Simulation summary

orthorhombic Al4 Ga1 P5 in No. 44, native Al interstitial (Al_i)
functional: r2SCAN with HSE06 band edges
remark: further charges may be stable
ZPL for capture of a valence-band hole (initial charge state +2): 1.26 eV
relaxation energy for hole capture in charge state +2: 0.17 eV
avg. phonon energy (h⁺ capture at q = +2): 48 meV
lower bound to the Huang-Rhys S factor for hole capture at a centre in charge state +2: 3.5
ΔEb (classical, nonradiative hole capture, q = +2): 1.75 eV
photoluminescence peak energy for radiative recombination of a valence-band hole with the defect in charge state +2: 1.09 eV